{"compound": "PbGe2", "space_group": "Imm2, #44", "method": "GGA-PBEsol", "θD^el [K]": 202.7}
{"compound": "Ta2Pb", "space_group": "Cmcm", "method": "GGA-PBEsol", "θD^el [K]": 262.8}
{"compound": "RbLi2ScSb2", "space_group": "P-3m1, #164", "method": "SG4", "θD^el [K]": 245.1}
{"compound": "KLi2P", "space_group": "R-3m", "method": "GGA-PBEsol", "θD^el [K]": 387.2}